Simulation summary

r²SCAN run on tetragonal Ga₂SnTe (No. 122), +3% strain along [100], no Poisson relaxation finished: E(ε) − E(0) = 5.298 meV/atom, uniaxial stress (+ tensile, − compressive) = 1.955 GPa
r²SCAN+D3(BJ) run on triclinic C₁₄H₁₂Cl₆Si₂ (No. 2), +1.5% isotropic strain within the (001) plane finished: E(ε) − E(0) = 0.253 meV/atom, ⟨σ∥⟩ (tension positive) = 0.288 GPa
PET-OMat-S (machine-learned potential) run on ZrTaRu2 (P4/mmm), +1.2% uniaxial strain along [100] finished: E(ε) − E(0) = 0.836 meV/atom, uniaxial stress (+ tensile, − compressive) = 1.160 GPa
WC run on tetragonal cadmium diarsenide (CdAs₂) (No. 98), under biaxial strain of +2% in the (110) plane, other dimensions fixed finished: E(ε) − E(0) = 7.325 meV/atom, ⟨σ∥⟩ (tension positive) = 2.186 GPa
PBEsol run on triclinic rubidium orthosilicate (Rb₄SiO₄) (No. 2), -1% [100] uniaxial strain finished: E(ε) − E(0) = 0.326 meV/atom, uniaxial stress (+ tensile, − compressive) = -0.461 GPa
MACE-MPA-0 (machine-learned potential) run on La2Fe17 (R-3m), +2% biaxial strain in the (0001) plane, other dimensions held finished: E(ε) − E(0) = 9.676 meV/atom, ⟨σ∥⟩ (tension positive) = 5.290 GPa
CHGNet 0.3.0 (machine-learned potential) run on orthorhombic Nb₃Zr₂W₃ (No. 71), +2.4% shear, axes [100] and [001] finished: E(ε) − E(0) = 1.352 meV/atom, shear component of the stress tensor = 0.924 GPa
PBEsol run on tetragonal AgCu₃Zn₄ (No. 123), +1.5% [001] uniaxial strain (remark: doubtful: the k-mesh, or the interpolation on it, may be too coarse) finished: E(ε) − E(0) = 0.143 meV/atom, uniaxial stress (+ tensile, − compressive) = 0.029 GPa
PET-OMAD-S (machine-learned potential) run on tetragonal Hf₄MnRh₃ (No. 123), +2.4% [110] uniaxial strain finished: E(ε) − E(0) = 4.646 meV/atom, uniaxial stress (+ tensile, − compressive) = 3.871 GPa
r²SCAN+rVV10 run on tetragonal Mo₈Cr (No. 139), +2% isotropic strain within the (001) plane (remark: doubtful) finished: E(ε) − E(0) = 20.63 meV/atom
PET-OMat-S (machine-learned potential) run on trigonal LaScAl₂O₆ (No. 164), +0.5% [112̄0] uniaxial strain finished: E(ε) − E(0) = 0.110 meV/atom, uniaxial stress (+ tensile, − compressive) = 0.589 GPa
r²SCAN run on trigonal La₂Y₃LuO₉ (No. 156), +1.6% isotropic strain within the (101̄0) plane finished: E(ε) − E(0) = 2.119 meV/atom, ⟨σ∥⟩ (tension positive) = 1.594 GPa
MACE-MPA-0 (machine-learned potential) run on orthorhombic Mo₃Ru₃AgAl (No. 25), +4.5% shear, axes [010] and [001] finished: E(ε) − E(0) = 3.773 meV/atom, shear component of the stress tensor = 1.836 GPa
r²SCAN run on triclinic SrAg₂SnS₃Se (No. 1), +1.5% strain along [010], no Poisson relaxation (remark: doubtful: a control may not isolate what it is meant to, or may not be quite as described) finished: E(ε) − E(0) = 0.829 meV/atom, uniaxial stress (+ tensile, − compressive) = 0.783 GPa
r²SCAN+D3(BJ) run on trigonal Ga₄Al₄Te₃SeS₄ (No. 156), -4.5% [112̄0] uniaxial strain finished: E(ε) − E(0) = 16.04 meV/atom, uniaxial stress (+ tensile, − compressive) = -4.636 GPa
r²SCAN+D3(BJ) run on triclinic ScICl (No. 1), -1.5% isotropic strain within the (001) plane finished: E(ε) − E(0) = 3.621 meV/atom, ⟨σ∥⟩ (tension positive) = -1.196 GPa